First-principles data

Q: What does HSE06+D3(BJ) give for PbCl2F3I in Cmce (at 0.5 GPa) (remark: doubtful: this method may have relaxed the cell to another structure than the given one)?
A: The calculated lowest direct bandgap is 1.153 eV.